Calculated properties

| crystal | space group | system | method | remark | result |
|---|---|---|---|---|---|
| orthorhombic SrCdGe | No. 62 | r2SCAN structure, axes b < a < c | r2SCAN + SOC | its Fermi surface is small, so slight doping could change this greatly | ballistic conductance per area (across the (001) plane) 0.0515 ×10¹⁵ S/m²; ballistic conductance per area (across the (100) plane) 0.0353 ×10¹⁵ S/m²; ballistic conductance per area (across the (010) plane) 0.0439 ×10¹⁵ S/m²; ballistic conductance per area (across the (110) plane) 0.0417 ×10¹⁵ S/m²; ballistic conductance per area (across the (101) plane) 0.0464 ×10¹⁵ S/m²; ballistic conductance per area (across the (011) plane) 0.0464 ×10¹⁵ S/m² |
| Ta-for-Ti substitution in amorphous Ti42C17N41 | - | mean over sites | r²SCAN | not checked against measurements; a learned potential made the glass; sites were chosen for an easy hop of the host's atom | binding energy to a neighbouring Ti vacancy (positive if they attract) 0.12 eV; barrier to hop into a neighbouring Ti vacancy 1.99 eV; activation energy of the vacancy hop relative to Ti's own (barrier difference less binding) 0.46 eV |
| gas-phase protolysis NiCp2 + HCl → NiCpCl + CpH | - | - | ωB97X-D3(BJ) | - | reaction entropy at 298 K and 1 bar 39.6 J/(mol K); zero-point contribution to the reaction enthalpy 10.0 kJ/mol |
| bare TiN(100) | - | reaction BuSH → SH* + C4H9* (BuSH = butanethiol), 1.16 nm² cell, gas at 10 Pa | transition-state theory on rev-vdW-DF2//r2SCAN+rVV10 | this method missed its lab check on sticking probabilities; the product can fall back, so it assumes a further step that takes 1 s; with estimated vibrations | log10 of the net rate per site in s⁻¹, ignoring competing reactions (150 °C) -1.6; log10 of the net rate per site in s⁻¹, ignoring competing reactions (250 °C) -2.3; log10 of the net rate per site in s⁻¹, ignoring competing reactions (350 °C) -4.1; log10 of the net rate per site in s⁻¹, ignoring competing reactions (450 °C) -5.4 |
| gas-phase fragmentation reaction [RhCl(CO)2]⁺ → [CO]⁺ + RhCl(CO) | - | - | ωB97M-V//ωB97X-D3(BJ) | not checked against measurements; a ground state's spin is unsure | dissociation energy at 0 K 6.67 eV |
| F-substituted hydroxylated β-Ga2O3(010) (11.6 OH/nm² replaced, out of 5.8 terminal and 5.8 bridging OH/nm²) | - | 1.37 nm² cell | r2SCAN+rVV10 | a rebuilt layer, which a real surface needn't reach | mean Bader charge before the modification (surface Ga bonded to 1 F of the added atoms) 1.97 e; mean Bader charge after the modification (surface Ga bonded to 1 F of the added atoms) 2.00 e; mean length of the intact back bonds to O before the modification (surface Ga bonded to 1 F of the added atoms) 1.841 Å; mean length of the intact back bonds to O after the modification (surface Ga bonded to 1 F of the added atoms) 1.838 Å |
| Ge-substituted R3m InGaZnO4 (Zn-site fraction 6.25%, dopant density 7.7×10²⁰ cm⁻³) | - | crystal with Ga and Zn in separate layers, periodic array of neutral dopants, at the undoped r2SCAN lattice, no spin-orbit coupling | LAK on r2SCAN geometries | not checked against measurements | shift of the valence band edge on doping (aligned at the host's cores) -0.067 eV; spectral weight kept by the valence band edge 82 %; share of the valence band edge on Ge 0.0 %; shift of the conduction band edge on doping (aligned at the host's cores) -0.093 eV; spectral weight kept by the conduction band edge 98 %; share of the conduction band edge on Ge 1.3 % |
| amorphous In-Ga mixed oxide with a molar In-to-Ga ratio of 1:1 | - | O atom (bonded to 3 Ga; 3.22 Å from the defect) at an O vacancy (charge 0; the missing O was bonded to 2 In and 1 Ga; nearest metals In at 1.8 Å, In at 2.3 Å, Ga at 3.0 Å, Ga at 3.1 Å and Ga at 3.3 Å) | r²SCAN | not checked against measurements; a learned potential made the glass; with the core hole its sign may differ | initial-state O 1s binding-energy shift (relative to its element's mean in the defect-free film) 0.28 eV; initial-state O 1s binding-energy shift (relative to the same atom without the defect) -0.06 eV |
| clean Ru(0001) | - | reaction MoCl5 → MoCl4* + Cl* at a full inhibitor layer of butylphosphonic acid (bound by BuPO3H2 → PC4H10O3* + ½ H2; 5.7 per nm²), 1.57 nm² cell, gas at 10 Pa | transition-state theory on rev-vdW-DF2//r2SCAN+rVV10 | not checked against measurements; each molecule is taken to wait as the bound ion; from a constrained structure, not a true saddle; the adsorbed precursor is ionized, so this holds only at about one per cell; the final products' energy is unknown; the inhibitors move aside, over an unknown barrier; the reference layer relaxed to a lower form; with estimated vibrations | log10 of the net rate per site in s⁻¹, ignoring competing reactions (250 °C) -46.2; log10 of the net rate per site in s⁻¹, ignoring competing reactions (400 °C) -35.4; log10 of the net rate per site in s⁻¹, ignoring competing reactions (550 °C) -29.2 |
| a-SiO2 with a surface OH coverage of 4.1 per nm² | - | reaction O-H* + MoOF4 → O-MoOF3* + HF at a full inhibitor layer of (dimethylamino)trimethylsilane (bound by SiMe3(NMe2) + H* → SiC3H9* + C2H7N; 2.8 per nm²), less one molecule per cell,, 1.45 nm² cell | r2SCAN+rVV10 | one patch of a glass that a learned potential made; the slab has a lower form | reacting H-F distance at the transition state 1.20 Å; reacting Mo-O distance at the transition state 2.06 Å; reacting O-H distance at the transition state 1.19 Å; reacting Mo-F distance at the transition state 2.16 Å |
| amorphous phase of In-Ga-Zn-O with 2:1:1 cation stoichiometry | - | In atom (bonded to 6 O; 2.89 Å from the defect) at interstitial H (charge -1; as a hydroxyl; nearest metals In at 2.8 Å, In at 2.8 Å, In at 2.9 Å, In at 3.0 Å and In at 3.1 Å) | LAK on r2SCAN geometries | such values missed their lab check, which had only other elements; a learned potential made the glass; it may ionize in a larger cell; metals trap two of the electrons, and in HSE06 such forms are almost never as stable as charge +1; includes a lasting rearrangement of the glass | quadrupole coupling C_Q of ¹¹⁵In 89 MHz |
| Pt in place of one Si atom 2.5 Å below the Si-terminated tetragonal MoSi2(112) surface | - | - | RPBE on rescaled rev-vdW-DF2 geometries | the same calculation in rev-vdW-DF2 missed its lab check on pure metals | substitution energy (Pt taken from solid Pt, Si returned to solid Si) 1.57 eV; segregation energy (from the like site 4.4 Å deep, negative if this site is favored) -0.54 eV |
| isolated neutral Ti–Cs atom pair | - | lowest electronic state found, relative to the separate atoms | scalar-relativistic CCSD(T) | not checked against measurements | interaction energy (0.4 Å apart) 3688.7 eV; interaction energy (0.45 Å apart) 2690.5 eV; interaction energy (0.5 Å apart) 1978.8 eV; interaction energy (0.6 Å apart) 1091.8 eV; interaction energy (0.7 Å apart) 650.3 eV; interaction energy (0.8 Å apart) 415.7 eV |
| reaction H2* → 2 H* on Ni/Si-terminated NiSi(111) precovered with 5.2 H per nm² | - | 1.16 nm² cell | harmonic transition-state theory on rev-vdW-DF2 | this method missed its lab check on clean surfaces' barriers; the layer rearranges into a higher form than its reference, and a lower one may exist; the search may have missed a lower arrangement of the layer | log10 of the forward rate constant in s⁻¹ (200 °C) 7.9; log10 of the forward rate constant in s⁻¹ (300 °C) 8.9; log10 of the forward rate constant in s⁻¹ (400 °C) 9.6; log10 of the backward rate constant in s⁻¹ (300 °C, per site at unit coverages) 9.8; log10 of the reaction probability per collision from the gas (300 °C, if the layer doesn't block it) -5.9 |
| otherwise H-saturated Ge(110) surface | - | band of the antisymmetric Ge-H stretch of GeH3 bonded to Ge (2 modes per cell) at the reacting site after the step GeH4(g) → GeH3* + H* (at two bonded surface atoms (bare Ge and bare Ge)), 1.4 nm² cell | r2SCAN+rVV10 | the product may have lower forms | mean length of the stretching bonds 1.529 Å; Cartesian force constant between the bond's two atoms (along the bond) 15.8 eV/Å² |
| amorphous In-Zn mixed oxide with a molar In-to-Zn ratio of 5:1 | - | Zn atom (bonded to 4 O; to 5 O without the defect; 2.49 Å from the defect) at an O vacancy holding one H (charge +1; as H on metal; the missing O was bonded to 3 In and 1 Zn; nearest metals In at 2.0 Å, Zn at 2.5 Å, In at 2.6 Å, In at 2.8 Å and In at 3.0 Å) | r²SCAN | such values missed their lab check; a learned potential made the glass | quadrupole coupling C_Q of ⁶⁷Zn 36.1 MHz; field-gradient asymmetry η 0.62 |